{"compound": "MgIrSi2", "space_group": "Cmcm", "system": "193Ir Mössbauer spectrum", "method": "r2SCAN", "Ir isomer shift δ (vs. Ir metal) [mm/s]": 0.95}
{"compound": "Mn2Rh3Ir2", "space_group": "#12", "system": "Mössbauer signal from 193Ir nuclei", "method": "r2SCAN", "Ir isomer shift δ (vs. Ir metal) [mm/s]": 0.66}
{"compound": "MgHfIr2", "space_group": "#123", "system": "Mössbauer signal from 193Ir nuclei", "method": "r2SCAN", "Ir isomer shift δ (vs. Ir metal) [mm/s]": 0.47}
{"compound": "Na2CdIrCl8", "space_group": "#10", "system": "Mössbauer signal from 193Ir nuclei", "method": "r2SCAN+rVV10", "Ir isomer shift δ (vs. Ir metal) [mm/s]": -1.14}